| crystal | space group | case | method | remark | result |
|---|---|---|---|---|---|
| clean (110)-oriented NiAl surface | - | C atom (in C2H5; bonded to 3 H and C) of reacted GaEt3 (split into C4H10Ga (on Al and Ni) and C2H5 (on Al and Ni)), coverage 1.08 per nm² | PBEsol ΔSCF on r2SCAN+rVV10 geometries | its lab check passed, but had no case like this; other products may be lower | C 1s core-level binding energy relative to EF (calibrated against one experimental peak) 284.65 eV |
| SiCl2(CH3)2 on Ir(111) | - | - | rev-vdW-DF2 | - | minimum bond length from adsorbed-species chlorine to surface iridium 2.62 Å; internal C-Si bond length of the adsorbate 1.85 Å; longest Si-Cl bond length in the adsorbate 2.14 Å |
| the gas-phase dissociative ionization e⁻ + LuMe → Lu + CH3⁺ + 2 e⁻ | - | - | CCSD(T)//ωB97X-D3(BJ) | not checked against measurements; an atom's spin-orbit lowering may be too small | 0 K thermochemical limit for the reaction 12.96 eV |
| (100)-oriented MgO with a clean surface | - | reaction MgCl2* + NH3(g) → MgCl2(NH3)* at a top Mg atom (originally bonded to 5 O), 1.41 nm² cell | RPBE//r2SCAN+rVV10 | not checked against measurements; a state may be metastable | reaction energy ΔE for taking up the ligand -0.33 eV |
| surface reaction Mo(NH2)I2(ads) → Mo(NH2)I(ads) + I(ads) on the Mo/N-terminated (001) plane of β-Mo2N | - | - | harmonic transition-state theory on RPBE//rev-vdW-DF2 | the program warned about an electronic state | log₁₀ of the forward rate constant kf (s⁻¹) at 200 °C 11.3; log₁₀ of the forward rate constant kf (s⁻¹) at 300 °C 11.5; log₁₀ of the forward rate constant kf (s⁻¹) at 400 °C 11.6; log₁₀(k_−1/s⁻¹), reverse step, per site with θ = 1 for each reacting adsorbate, T = 300 °C 6.1 |
| ZrN | Fm-3m | Zn migration by the vacancy mechanism, on N's site, paired with a vacancy of N | r2SCAN | - | QTAIM (Bader) net atomic charge of Zn at the saddle point -1.13 e; local magnetic moment on Zn in the transition state 0.0 Bohr magnetons; relaxation volume at the saddle point 18.9 Å3; shortest Zn–N separation in the transition-state geometry 1.99 Å; shortest Zn–Zr separation in the transition-state geometry 2.44 Å |
| β-gallia | - | fluorine-vacancy pair (F_O–v_O), in the lowest form on its migration path | PBEsol | a rival form or path lies close; not checked against measurements | lowest diagonal component of the elastic dipole tensor in its principal axes, for charge state +1 and a Fermi level at the valence band edge (positive if it swells the crystal) -8.7 eV; middle principal elastic dipole moment at charge +1, Fermi level at VBM (sign convention: positive expands the crystal) -1.1 eV; largest eigenvalue of the defect force-dipole tensor at charge +1, with the Fermi level at the valence band edge (positive when the defect expands the lattice) 1.5 eV |
| indium gallium oxide (amorphous, 1 In per 1 Ga) | - | O atom (neighbours Ga at 1.84 Å (which has 4 O), In at 2.15 Å (5 O), In at 2.18 Å (6 O)), defect-free, quenched sample 3, 1 eV broadening, energy scale calibrated to ZnO's measured peak | r2SCAN with a full core hole | such values missed their lab check; a learned potential made the glass | onset energy of the oxygen K-edge NEXAFS spectrum at the 0.25 Mb level 531.42 eV; E_centroid (O K-edge XAS, 528–548 eV) 538.41 eV; E_peak (O K-edge XAS, peak 1 of 3) 532.8 eV; E_peak (O K-edge XAS, 2nd of 3 peaks) 536.2 eV; O K-edge absorption peak energy (3rd of 3 peaks) 541.6 eV |